Q: What does PET-MAD-S 1.6 (machine-learned potential) give for a (11$\bar{2}$0) slab of AlGa$_{2}$P$_{3}$ (P3m1) (film 7.8 angstroms in thickness)?
A: The surface energy is 0.9 J/m2.

Task: estimate the PBEsol result for the (010) surface of SrCaH4 (Pmc21) (20.8 Å film).
Answer: surface energy 0.7 J/m2

Experiment gives CaF2 (Fm-3m) a surface energy of 0.45 J/m² (298 K).
Q: What does PBEsol give for a (001) slab of cotunnite-type CaF$_{2}$ (film 3.5 angstroms in thickness)?
A: The surface energy is 0.3 J/m2.

Q: What does r²SCAN give for a (010) slab of Al$_{2}$Se$_{3}$ (Cc) (film 6.7 angstroms in thickness)?
A: The surface energy is 0.1 J/m2.